Calculations on Cu7Si (Fm-3m) with r2SCAN meta-GGA yield a volumetric mass density of 8.53 g/cc, a ΔE vs. competing phases of 12 meV/atom, a cohesive energy of 4.03 eV atom⁻¹ and a D(E_F) of 0.23 per eV per atom.

Calculations on InAsTe₃ (No. 14) with r2SCAN meta-GGA yield a volumetric mass density of 5.41 g/cc, a ΔE vs. competing phases of 101 meV/atom, a cohesive energy of 2.54 eV atom⁻¹ and a D(E_F) of 0.05 per eV per atom.